Computed values

Compound	Symmetry	Case	Method	Mean atomic volume [Å³/atom]
Mg2CdZn5O8	Cm, No. 8	-0.5% biaxial strain parallel to (001)	MACE-MPA-0 (machine-learned potential)	12.8